Mo7S13 in Pmma / r²SCAN+D4 / elastic shear modulus: 28 GPa / elastic modulus (E): 68 GPa
Ir1 O6 Sc1 Y2 in P2_1/c / DFT (r2SCAN) / bulk elastic modulus: 198 GPa
silver metasilicate in P2_12_12_1, (011) surface / DFT (r2SCAN) / E_surf: 0.69 J m⁻²
Cu1 S3 Sb1 Sr1 in Pmn2_1 / r²SCAN+rVV10 / cell volume per atom: 22.9 Å^3/atom
UMgPt6 in P4/mmm / DFT (r2SCAN) / E_form: -0.79 eV per atom
BaYCuS3 in Cmcm / DFT (r2SCAN) / cell volume per atom: 23.2 Å^3/atom
Ag1 Nb3 O14 Tl4 in R-3m / hybrid DFT (HSE06) / calculated minimum vertical gap between the valence and conduction bands: 1.65 eV / calculated band gap including spin-orbit coupling: 1.18 eV
Al1 N4 P1 Zn2 in I-4 / DFT (r2SCAN) / bulk elastic modulus: 204 GPa
Ba7S3F8 in R-3m / r²SCAN+rVV10 / energy of the next band above the CBM at the same k-point, relative to the CBM: 0.23 eV / minimum energy spacing between the highest and second-highest valence bands near the band edge: 0.00 eV / hole effective mass in the lightest direction: 3.58 m_0 / splitting between the spin-up and spin-down valence band maxima: 0.00 eV / energy separation to the next band at the valence band maximum: 0.00 eV
scandium(III) telluride in P-31c / DFT (r2SCAN) / theoretical density: 5.14 g/cm3 / E_hull (compound itself excluded from the hull): -53 meV/atom / cohesive energy (E_coh): 4.42 eV per atom [expt.: Sc2Te3 (hexagonal): density 5.29 g/cm³ (298 K); Sc2Te3 (phase not stated): cohesive energy 4.38 eV per atom (heats of formation)]
CsAgTe in P-1, no spin / r²SCAN+rVV10 / E_form: -0.75 eV per atom
Cu(NO3)2 in I41/a / r²SCAN+U+rVV10 / theoretical density: 2.61 g/cm3 / E_hull (compound itself excluded from the hull): 18 meV/atom
Mo16 N21 in P-62m / DFT (r2SCAN) / net magnetic moment μ: 0.00 μB per atom
Cl1 O12 Sb4 Tl2 Y1 in P-31c / r²SCAN+rVV10 / cell volume per atom: 15.9 Å^3/atom
Al1 Ge1 Te2 Th2 in Immm / DFT (r2SCAN) / theoretical density: 8.20 g/cm3 / cohesive energy (E_coh): 4.98 eV per atom / total density of states (TDOS) at E_F: 0.41 per eV per atom
KTe4 in P21/c / r²SCAN+rVV10 / bulk elastic modulus: 18 GPa
Be4 S5 Se1 Zn2 in P1 / r²SCAN+rVV10 / bulk elastic modulus: 89 GPa
KTa8B2Te8 in Cm / DFT (r2SCAN) / net magnetic moment μ: 0.00 μB per atom
Pb1 Ra1 S2 in P2_1/c / DFT (r2SCAN) / E_form: -1.48 eV per atom
Sc4ZnSb5 in I4/m / r²SCAN+rVV10 / E_form: -0.78 eV per atom
tungsten disulfide in R3m / HSE06+D3 / net magnetic moment μ: 0.00 μB per atom
MgHf2TiN4 in P3121 / DFT (r2SCAN) / theoretical density: 9.37 g/cm3 / E_hull (compound itself excluded from the hull): 21 meV/atom / cohesive energy (E_coh): 6.58 eV per atom / total density of states (TDOS) at E_F: 0.24 per eV per atom
Ca1 O5 Te2 in P4_2/nbc, (100) surface / DFT (r2SCAN) / E_surf: 0.61 J m⁻²
Cu2ZnSiTe2Se2 in C2 / DFT (r2SCAN) / calculated minimum vertical gap between the valence and conduction bands: 0.72 eV